When Bi2P2TeS (Pmn2_1) is calculated with r²SCAN (remark: doubtful: it includes the strain energy of another functional's geometry), the alloy formation enthalpy from the Pnma parent compounds BiPTe and BiPS is 17.53 meV atom⁻¹.

When Bi4P4Te3S (Pm) is calculated with BEEF-vdW (remark: doubtful: it includes the strain energy of another functional's geometry), the alloy formation enthalpy from the Pnma parent compounds BiPTe and BiPS is 11.60 meV atom⁻¹.